We ran r2SCAN+rVV10 on monoclinic Zr₂SeS₅ (Pm) and found that its ΔH_f is -1.4 eV per atom.
We ran r2SCAN on rhombohedral CuCrTe₂ (R3m) and found that its ΔH_f is -0.3 eV per atom.
We ran r2SCAN on YAuIn (P-62m) and found that its ΔH_f is -0.9 eV per atom.
When orthorhombic KAlSb₄ (Pnma) is calculated with r2SCAN+rVV10, the ΔH_f is -0.3 eV per atom.
We ran r2SCAN on orthorhombic LiZn₂F₅ (Cmcm) and found that its ΔH_f is -2.7 eV per atom.
When orthorhombic BiInO₄ (Cmmm) is calculated with r2SCAN+rVV10, the ΔH_f is -1.4 eV per atom.
When Ag2CdGeTe4 (I-4) is calculated with r2SCAN, the ΔH_f is -0.2 eV per atom.
We ran r2SCAN+rVV10 on monoclinic SrYScTe₄ (P2/m) and found that its ΔH_f is -1.7 eV per atom.
When monoclinic Y₄NCl₅ (C2/m) is calculated with vdW-DF3-opt2, the ΔH_f is -2.1 eV per atom.
We ran HSE06 on orthorhombic CsMoO₂F₃ (Imma) and found that its ΔH_f is -2.6 eV per atom.
When rhombohedral Zn₄SeS₃ (R3m) is calculated with HSE06, the ΔH_f is -0.9 eV per atom.
We ran HSE06 on orthorhombic KLi₂P (Pmmn) and found that its ΔH_f is -0.6 eV per atom.
When alpha-Ta₅Si₃ is calculated with r2SCAN, the ΔH_f is -0.7 eV per atom. Experimentally, it has a formation enthalpy of -335 kJ/mol (298 K).
We ran HSE06 on Na2Zn11Mo12O48 (P1) and found that its ΔH_f is -1.9 eV per atom.
We ran r2SCAN+rVV10 on cubic HgCd₃Te₄ (P4̄3m) and found that its ΔH_f is -0.4 eV per atom.
When trigonal Mg₄V₂O₉ (P3̄c1) is calculated with r2SCAN, the ΔH_f is -2.8 eV per atom.
We ran r2SCAN on orthorhombic NbO(AsO₄) (Pnma) and found that its ΔH_f is -2.1 eV per atom.
When tetragonal Sc₂TeO₆ (P4₂/mnm) is calculated with r2SCAN, the ΔH_f is -2.7 eV per atom.
We ran r2SCAN on cubic Ti₆Ni₇Al₁₆ (Fm3̄m) and found that its ΔH_f is -0.6 eV per atom.
When NdZn3P3 (P63/mmc) is calculated with HSE06, the ΔH_f is -0.7 eV per atom.
We ran r2SCAN on orthorhombic TaNb₂Mo₂ (Cmcm) and found that its ΔH_f is -0.1 eV per atom.
When La3GaOS5 (Pnma) is calculated with r2SCAN, the ΔH_f is -2.4 eV per atom.
When monoclinic Cu₃TeS₂ (C2/m) is calculated with HSE06, the ΔH_f is -0.1 eV per atom.
We ran r2SCAN on orthorhombic Ba₂Ga₂O₅ (Pbca) and found that its ΔH_f is -2.5 eV per atom.